Ti$_{3}$Cu$_{2}$In$_{3}$ [P$\bar{6}$2m] by SevenNet-0 (machine-learned potential) => G$_{H}$ 20.34 GPa, VRH-averaged elastic modulus E 56.95 GPa, single-crystal elastic constant C11 130.0 GPa, single-crystal elastic constant C12 82.84 GPa, single-crystal elastic constant C13 85.28 GPa, single-crystal elastic constant C33 100.1 GPa
ScCr$_{2}$Si$_{2}$ [I4/mmm] by MACE-MPA-0 (machine-learned potential) (remark: not the ground state) => minimum optical phonon frequency ω$_{min}$ at the Γ point (imaginary modes negative) -61.80 1/cm
PbAg$_{2}$GeO$_{4}$ [I222] by TPSS (remark: doubtful: it includes the strain energy of another functional's geometry) => ΔE$_{f}$ -0.87 eV per atom
CoNiAgSb$_{4}$ [C2/m], (010) in-plane biaxial strain of -0.5% by DFT (PBEsol) => theoretical energy band gap 0.00 eV
Co$_{2}$Sn$_{3}$ [P$\bar{4}$c2], (001) in-plane biaxial strain of +2% by r2SCAN meta-GGA (remark: doubtful) => total magnetic moment per atom 0.38 μB per atom
In5As2P2Sb [P1], P1 order with 67% unlike pairs by DFT (PBEsol) => theoretical energy band gap 0.00 eV
V$_{2}$Pd$_{3}$Pt$_{3}$ [Pmmm] by DFT (PBEsol) => total magnetic moment per atom 0.00 μB per atom
Cu$_{2}$CdSnS$_{3}$Se [Cm], Cm configuration, 67% heteroatomic pairs by DFT (PBEsol) => atomic volume 21.5 A^3/atom
ZrRhAl [P-62m] by DFT (PBEsol) => volumetric mass density 7.268 g/cc, average nearest-neighbor distance 2.636 angstrom, cell parameter a 7.084 angstrom, unit-cell parameter c 3.487 angstrom, mean Rh-site bond distance (CN = 9) 2.704 angstrom
BaSi$_{7}$P$_{10}$ [P1], (001) in-plane biaxial strain of +1.6% by DFT (PBEsol) => atomic volume 20.6 A^3/atom
NaCl3 [R-3m] by DSH => theoretical lowest direct band-gap energy E$_{dir}$ 5.546 eV
Nb5CoZn4 [P4/mmm] by r2SCAN+rVV10 (remark: doubtful) => total magnetic moment per atom 0.17 μB per atom